Simulation summary

B3LYP-D4/C-PCM run on first intermediate along the aqueous acid-hydrolysis pathway, with H3O⁺, for the Si-O bond of Si(OSiH3)F2-OSiH3 (SiO2 cluster), 2 further explicit waters, etchant at 1 mol/L, associative path; at this point: adduct finished: d(Si–O) for the bond to the leaving group = 1.667 angstrom
B3LYP-D4/C-PCM run on the first intermediate in the aqueous cleavage of the Si-O bond of Si(OH)F2-OSi(OH)3 (a cluster model of SiO2) by HF with H3PO4, 3 further explicit waters, etchant at 1 mol/L, its parts already together, associative path; at this point: adduct finished: d(Si–O) for the bond to the leaving group = 1.659 angstrom
B3LYP-D4/C-PCM run on third intermediate in the aqueous cleavage of the Si-O bond of SiF3-OZr(OH)3 (a cluster model of a silicate of Zr) by HF2⁻, 3 further explicit waters, etchant at 1 mol/L, associative path; at this point: adduct finished: d(Si–O) for the bond to the leaving group = 1.825 angstrom
B3LYP-D4/C-PCM run on first transition state in the aqueous cleavage of the Si-O bond of Si(OH)F2-OH by H2F3⁻, 3 further explicit waters, etchant at 1 mol/L, associative path; at this point: Si-F forms and H transfer finished: d(Si–O) for the bond to the leaving group = 1.623 angstrom, imaginary-mode frequency νi (magnitude) = 98 cm^-1, silicon–fluorine separation along the forming bond = 2.571 angstrom, attack angle relative to the bond to the leaving group = 71 degrees
B3LYP-D4/C-PCM run on third intermediate along the hydrolysis pathway of SiO2 in water, modeled as Si-O bond cleavage in the Si(OSiH3)(OH)2-OH cluster, 3 further explicit waters, in pure water, associative path; at this point: adduct finished: d(Si–O) for the bond to the leaving group = 1.959 angstrom
B3LYP-D4/C-PCM run on first transition state in the aqueous cleavage of the Si-O bond of Si(OH)F2-OH by two HF, 3 further explicit waters, etchant at 1 mol/L, its parts already together, associative path; at this point: Si-F forms and 2 H transfers finished: d(Si–O) for the bond to the leaving group = 1.627 angstrom, imaginary-mode frequency νi (magnitude) = 253 cm^-1, silicon–fluorine separation along the forming bond = 2.194 angstrom, attack angle relative to the bond to the leaving group = 85 degrees